Compound & Case & Functional & Remark & Bader charge of O (ground state) [e] & Bader charge of O (with the core hole, counting its charge) [e] \\
\hline
pristine (10$\bar{1}$0)-oriented slab of wurtzite-phase ZnO & surface O atom (bonded to 3 Zn, and to Al of the adsorbate; 0.2 Å below the adsorbate-free surface's top heavy atom) beside the adsorbed product of the step AlMe2* → AlMe* + Me* (earlier: AlMe3 monomer dissociates at its bond to Me), surface concentration Γ = 0.75 nm⁻² & r2SCAN on r2SCAN+rVV10 geometries & the product may have lower forms & -1.44 & -0.88 \\